Calculated properties

[DFT (r2SCAN)] a-In–Ga–Zn–O with cation ratio In:Ga:Zn = 2:2:1, In atom (neighbours O at 2.02, 2.06, 2.15, 2.22 and 2.53 Å; nearest metal Ga at 2.98 Å; 3.55 Å from the defect) at interstitial H (charge +1; as a hydroxyl; nearest metals Ga at 2.3 Å, Ga at 2.5 Å, Zn at 2.6 Å, In at 2.7 Å and Zn at 3.2 Å) (remark: not checked against measurements; a learned potential made the glass; without the cell's charged background, about 0.2 eV higher per unit of positive charge; with the core hole its sign may differ): In 1s BE shift (initial state only) vs. mean In BE of the defect-free film = 0.73 eV, initial-state In 1s core-level shift (CLS) from the same atom's binding energy in the pristine structure = 0.63 eV
[transition-state theory on r2SCAN+rVV10] clean Cu(111), tricarbonyl(2,3-dimethylbutadiene)ruthenium adsorbed on a full inhibitor layer of 3-hexyne (bound by hexyne → C6H9* + ½ H2; 2.7 per nm²), 1.48 nm² supercell, gas pressure 10 Pa (remark: not checked against measurements; with estimated vibrations): log10 θ_eq of the intact molecule at 250 °C, neglecting reactions = -9.3